SbN2Se2 (C2/m) by r2SCAN+D3(BJ) → cell parameter a 6.670 Å, unit-cell parameter b 3.824 Å, c lattice constant 10.02 Å, ρ_calc 4.032 g/cm³, avg. NN distance r_NN 2.095 Å, mean Se–neighbor distance (3 nearest neighbors) 2.765 Å
MgPb2SnS4 (C2/m), at a pressure of 3 GPa by DFT-HSE06 → cell parameter a 13.34 Å, unit-cell parameter b 3.984 Å, c lattice constant 6.986 Å, ρ_calc 6.238 g/cm³, avg. NN distance r_NN 2.708 Å, ⟨d⟩ from the S site to its 6 NNs 2.842 Å
BeZn3Te4 (R3m) by DFT-r2SCAN → cell parameter a 4.246 Å, c lattice constant 41.66 Å, ρ_calc 5.481 g/cm³, avg. NN distance r_NN 2.570 Å, minimum distance from Te to its nearest neighbors 2.445 Å, d_max from Te to its first coordination shell 2.644 Å
Nb2W (I4/mmm) by DFT-r2SCAN → cell parameter a 3.244 Å, c lattice constant 9.813 Å, ρ_calc 11.89 g/cm³, avg. NN distance r_NN 2.790 Å